DFT results

Within HSE12, ScVB4(11-20) (#191) (slab thickness = 9.1 Å) is found to have a work function of 4.64 eV.
ScCoNiGe2(100) (#119) (slab thickness = 3.8 Å) was studied in HSEsol (remark: doubtful), where its work function equals 4.27 eV.
Within hybrid DFT (HSE06), the (110) surface of YRhSb (F-43m) (11.4 Å film) is found to have a work function of 3.64 eV.
A nanosheet of SnMoSe3Te (#6) (1L) was studied in r2SCAN+rVV10 (remark: doubtful), where its work function equals 5.56 eV.
Mn4CuS8(001) (#216) (slab thickness = 4.6 Å) was studied in WC (remark: not the ground state), where its work function equals 5.35 eV.
Y2NiGe6(010) (#38) (slab thickness = 4.0 Å) was studied in hybrid DFT (HSE06), where its work function equals 4.54 eV.
A slab cut parallel to the (100) plane of Y2Zn2Al (film thickness ~10 Å, plane indexed on the ordered lattice, Gd replacing the outermost Y atoms) was studied in HSE12s, where its work function equals 2.79 eV.
The (100) surface of Ga7Al3 (C2/m) (14.8 Å film) was studied in hybrid DFT (HSE06), where its work function equals 4.17 eV.
MgAgF4(001) (#14) (slab thickness = 13.5 Å) was studied in hybrid DFT (HSE06), where its work function equals 7.41 eV.
Within DFT (LDA), NpSe(110) (#225) (slab thickness = 10.1 Å) is found to have a work function of 3.15 eV.
Nb2Ru3Al(101) (#123) (slab thickness = 11.7 Å) was studied in r2SCAN+SOC, where its work function equals 3.55 eV.
Sn3TeSe3(100) (#11) (slab thickness = 8.8 Å) was studied in SOGGA, where its work function equals 4.86 eV.
PdAu2Sn6(100) (#12) (slab thickness = 15.1 Å) was studied in vdW-DF-cx, where its work function equals 4.18 eV.
An arsenic-for-sulfur substitution (site 2 of 2) in a sheet of Mo3S2Se4 (with 25% arsenic) was studied in BLYP (remark: doubtful), where its work function equals 5.09 eV.
Sc3RuAg2(110) (#123) (slab thickness = 9.2 Å) was studied in hybrid DFT (HSE06), where its work function equals 3.66 eV.
Co4AgAl5(110) (#123) (slab thickness = 6.0 Å) was studied in DFT (PBEsol), where its work function equals 4.83 eV.
Within hybrid DFT (HSE06), NbMnIrAl(110) (#216) (slab thickness = 6.4 Å) (remark: doubtful) is found to have a work function of 4.76 eV.
Within DFT (r2SCAN), Sr3Al2Si2(010) (#71) (slab thickness = 9.5 Å) is found to have a work function of 3.26 eV.
ZrGaSe(100) (#129) (slab thickness = 3.7 Å) was studied in HISS, where its work function equals 4.59 eV.
TaIrSi(001) (#62) (slab thickness = 7.3 Å) was studied in HSE12s, where its work function equals 4.72 eV.
Sr2In3(100) (#43) (slab thickness = 5.6 Å) was studied in hybrid DFT (HSE06), where its work function equals 3.01 eV.
Within hybrid DFT (HSE06), YAgAl4Ge2(11-20) (#166) (slab thickness = 10.5 Å) is found to have a work function of 4.31 eV.
A slab cut parallel to the (11-20) plane of SrCu (~8 Å thick) was studied in optB88-vdW, where its work function equals 2.93 eV.
Within r2SCAN+SOC, the (100) surface of NbCu2 (I4/mmm) (4.1 Å film) is found to have a work function of 4.27 eV.
The (10-10) surface of TiRh3 (P63/mmc) (9.4 Å film) was studied in DFT (r2SCAN), where its work function equals 4.27 eV.
Within PBEsol+SOC, a (0001) film of Pt2Cu (about 13 Å thick, with Au for the outermost Pt) (remark: doubtful) is found to have a work function of 5.10 eV.
Nb2W(001) (#139) (slab thickness = 19.4 Å) was studied in DFT (PBEsol), where its work function equals 3.93 eV.
Within DFT (PBEsol), Co4Pd2Ni(11-20) (#160) (slab thickness = 6.4 Å) is found to have a work function of 4.61 eV.
Within DFT (r2SCAN), CoNi2(001) (#15) (slab thickness = 12.0 Å) is found to have a work function of 5.00 eV.
The (100) surface of Sc5Co2In4 (Pbam) (11.2 Å film) was studied in DFT (PBEsol), where its work function equals 3.62 eV.
HfZrSbAs(11-20) (#187) (slab thickness = 7.7 Å) was studied in hybrid DFT (HSE06), where its work function equals 4.06 eV.
Within r2SCAN+SOC, Sc5SnTe5(100) (#12) (slab thickness = 12.2 Å) is found to have a work function of 3.88 eV.